DFT results

rhombohedral La$_2$Pd$_5$Zn$_{12}$ (R-3m, no. 166)
functional: DFT-r2SCAN
ρλ along the worst axis: 20.6 ×10⁻¹⁶ Ω m²